- In2GaAlSb4 in No. 6: PBE formation energy per atom -0.11 eV/atom
- SnSeTe, isolated sheet: PBE+D3(BJ) formation energy per atom -0.09 eV/atom
- V3Mn3SnPb in No. 187, (1+1) SL: r2SCAN (remark: doubtful: it includes the strain energy of another functional's geometry) formation energy per atom 0.20 eV/atom
- Cd2Hg2Zn2Se3S3 in No. 6, (1+1) SL: PET-OMat-S (machine-learned potential) formation energy per atom -0.49 eV/atom
- Sn2GeSiO8 in No. 6: r2SCAN (remark: doubtful: it includes the strain energy of another functional's geometry) formation energy per atom -2.04 eV/atom
- K2CdPbPSb in No. 6, (1+1) SL: PBE formation energy per atom -0.27 eV/atom
- Pb4S2SeTe in No. 6: PET-OMat-S (machine-learned potential) formation energy per atom -0.48 eV/atom
- TiGaAl2As4 in No. 115: PBE formation energy per atom -0.35 eV/atom
- Mg2CdAsP in No. 25, (1+1) SL: MACE-MPA-0 (machine-learned potential) formation energy per atom -0.36 eV/atom
- GaAlBiSb in P3m1, 4 + 4 superlattice: PBEsol formation energy per atom 0.00 eV/atom
- BaAsBr in No. 9: r2SCAN (remark: doubtful: it includes the strain energy of another functional's geometry) formation energy per atom -1.20 eV/atom
- Al2PBr in Pmn21: PBEsol formation energy per atom -0.31 eV/atom
- HfSnO4 in No. 14: r2SCAN formation energy per atom -2.87 eV/atom
- LiBiSn2O6 in No. 146: r2SCAN formation energy per atom -1.70 eV/atom
- Zr3CN in No. 155: LDA (remark: doubtful: it includes the strain energy of another functional's geometry) formation energy per atom -1.25 eV/atom
- HgZnS2 in No. 186: PET-OMat-S (machine-learned potential) formation energy per atom -0.43 eV/atom
- RbLiS in No. 129: PET-OMat-S (machine-learned potential) formation energy per atom -1.20 eV/atom
- Mg3Sb2As2P2 in No. 35, (1+1) SL: PET-OMAD-S (machine-learned potential) formation energy per atom -0.10 eV/atom
- Pt3SnPbTeS in R3m, 2 + 2 superlattice: MACE-MPA-0 (machine-learned potential) (remark: doubtful: it relaxed to a cell whose proportions differ from the given one's by over 8%) formation energy per atom -0.28 eV/atom
- La2MnCoSiGe in No. 6, (2+2) SL: SevenNet-l3i5 (machine-learned potential) formation energy per atom -0.59 eV/atom
- PdNiSi2 in No. 59: optB88-vdW formation energy per atom -0.32 eV/atom
- TiWSeS in No. 156: PBE formation energy per atom -0.48 eV/atom
- MgNb3 in No. 223: PBE (remark: doubtful: it includes the strain energy of another functional's geometry) formation energy per atom 0.26 eV/atom
- Hf2Zr2NbVN6 in P3m1, 1 + 1 superlattice: PET-OMat-S (machine-learned potential) (remark: not the ground state) formation energy per atom -1.53 eV/atom